DFT results

We ran r²SCAN on In4Ir3Rh (Im-3m, no. 229) (remark: doubtful: the cell and its end members may not have kept one structure) and found that its mixing energy relative to RhIn and IrIn in the Pm-3m structure is -3.983 meV/atom.